First-principles data

Zr6RuSe2 (P-62m) was studied in DFT-HSE06, where its bulk elastic modulus equals 130 GPa.
Within PET-MAD-S 1.6 (machine-learned potential), SnGeSiC7 (Cm) is found to have a GH of 171.4 GPa, an E_Hill of 414.3 GPa, a highest Gamma-point phonon wavenumber of the calculated cell of 1081 cm⁻¹, an energy relative to the composition-weighted average of SnGeSi8 and SnGeC8 in their Cm forms of -116.8 meV per atom, an isotropic Poisson ratio (VRH) of 0.209 and a polycrystalline P-wave velocity of 9.403 km s⁻¹.
AlNiGd (P-62m) was studied in DFT-PBEsol, where its electronic density of states near the Fermi level (within about 0.4 eV) equals 0.732 states/eV per atom, its electron spin polarization in an energy window around EF equals -0.38 % and its largest single-site spin moment (m_max) equals 7.001 Bohr magnetons.
PtSnTiS6 (Cm) was studied in r2SCAN+rVV10 (remark: doubtful), where its conduction-band effective mass equals 0.74 m0.
ZnCdMg2Se4 (P3m1) was studied in DFT-PBEsol, where its conduction-band effective mass equals 0.12 m0.
Ge_Ga (site 6 of 6) in AlGa6P2As5 (Cm) (1 in every 12 substituted) was studied in DFT-r2SCAN, where its length of lattice vector a equals 17.31 Å, its b lattice parameter equals 3.991 Å, its length of lattice vector c equals 9.731 Å, its mean dopant–neighbour distance over the 4 closest atoms equals 2.496 Å and its atomic volume change ΔΩ/Ω0 equals 1.151 %.
Within BEEF-vdW, the (0001) surface of Ni3Cu2Al (P-3m1) (18.5 Å film) (remark: doubtful: it includes the strain energy of another functional's geometry) is found to have an E_surf of 1.9 J/m^2.
Pb8SeS5Te2 (Fmm2) was studied in HSEsol (remark: doubtful: it includes the strain energy of another functional's geometry), where its energy relative to the composition-weighted average of Pb4Se3Te and Pb4S3Te in their Fmmm forms equals 1.871 meV per atom.
Within DFT-PBEsol, MgCa2Se3 (Immm) is found to have a lowest optical phonon frequency at Γ (imaginary shown as negative) of 91.30 cm⁻¹.
Within PBEsol+DMFT, As_S (site 4 of 4) in MoTaV2S8 (Pmm2) (1 in every 16 substituted) is found to have a maximum PM-phase persistent d-shell moment of 0.368 Bohr magnetons and a max. instantaneous d moment of 1.857 Bohr magnetons.
Within DFT-r2SCAN, NbTaP4 (P1) is found to have a length of lattice vector a of 3.295 Å, a b lattice parameter of 4.729 Å, a length of lattice vector c of 6.824 Å, a density of 6.874 g/cm^3, an avg. NN distance rNN of 2.458 Å and a mean interatomic distance between phosphorus and its 6 nearest neighbouring atoms of 2.618 Å.
Within DFT-r2SCAN, Zn substituting for Sn in TiRuIrSn (I-4m2) (1 in 8) is found to have a substitution energy E_sub of -0.2 eV.
Within DFT-r2SCAN, ZnMgTe2(010) (Pna2_1) (4.4 Å thick) is found to have an ionization potential (IP) of 6.1 eV.
A neutral B interstitial in Au3Cu13 (Amm2) (32-atom cell, Au-rich) was studied in DFT-r2SCAN, where its defect formation energy equals 1.7 eV.
Within DFT-r2SCAN, a neutral P vacancy (site 1 of 2) in B4P3Sb (Amm2) (64-atom cell) (remark: doubtful: the moment doesn't fit the electron count, so bands are partly filled on this k-mesh) is found to have a computed E_LUMO − E_HOMO of 0.000 eV.
Within r2SCAN+D3(BJ), Sn4NbS8Se2 (P-3m1) is found to have a length of lattice vector a of 3.641 Å and a length of lattice vector c of 29.92 Å.
Zr2Mn2CGe2 (I4/mmm) was studied in DFT-r2SCAN, where its length of lattice vector a equals 3.947 Å, its length of lattice vector c equals 14.01 Å, its density equals 6.843 g/cm^3, its avg. NN distance rNN equals 2.282 Å and its minimum atomic pair distance r_min equals 1.973 Å.
Within GAM, Cd2BaK2Te4(010) (C2/m) (9.2 Å thick) is found to have a CBM depth below vacuum of 3.0 eV.
Within DFT (LDA), Sb substituting for Bi (site 1 of 2) in Ni2InBi (P-6m2) (1 in 9) (remark: doubtful: it includes the strain energy of another functional's geometry) is found to have a substitution energy E_sub of -0.7 eV.
The (010) surface of NbCoP (Pnma) (7.1 Å film) was studied in vdW-DF-cx (remark: doubtful: it includes the strain energy of another functional's geometry), where its E_surf equals 3.1 J/m^2.
Within DFT-r2SCAN, WTiO3 (C2/m) is found to have a minimum atomic pair distance r_min of 1.942 Å.
A neutral O vacancy (next to 3 Al and 1 Ti) in Al4TiGeO10 (Amm2) (48-atom cell, from the pure elements) was studied in DFT-r2SCAN, where its defect formation energy equals 6.8 eV.
GaZn2PN4(100) (I-4) (11.1 Å thick) was studied in DFT-HSE06, where its CBM depth below vacuum equals 5.0 eV.
Within DFT-PBEsol, TaZrSi2C4 (P1) is found to have a computed electronic band gap of 0.0 eV.
Within HISS, a (001) film of MgAs2 (with a thickness of about 8 Å) is found to have a computed electronic band gap of 1.8 eV.
Within DFT-HSE06, Ag2CuAu9 (Cmmm) is found to have a V/N of 17 Å³ per atom.
The (110) surface of TiPt2Al (P4/mmm) (6.0 Å film) was studied in DFT-PBEsol, where its E_surf equals 2.0 J/m^2.
Within r2SCAN+SOC, a neutral Rh vacancy in RhPdCuAl (F-43m) (32-atom cell, from the pure elements) is found to have a defect formation energy of 1.5 eV.
ZnNbTi2(100) (I4/mmm) (7.9 Å thick) was studied in r2SCAN+SOC, where its E_surf equals 2.0 J/m^2.
Within r2SCAN+rVV10, vanadium substituting for titanium (next to 8 Ru) in AlRu6Nb2Ti3 (Pmm2) (1 in every 6 substituted) (remark: doubtful: the average over energy may be far from the value at the Fermi level itself, and can even change the other way) is found to have an electronic density of states near the Fermi level (within about 0.4 eV) of 0.619 states/eV per atom.
Within LAK, PdRuGeSi (Pmn2_1) (remark: doubtful: it includes the strain energy of another functional's geometry) is found to have a formation energy from the elements of -0.4 eV atom⁻¹.
Within DFT-r2SCAN, GaZr4Hf2Sb2 (Amm2) is found to have a computed electronic band gap of 0.0 eV.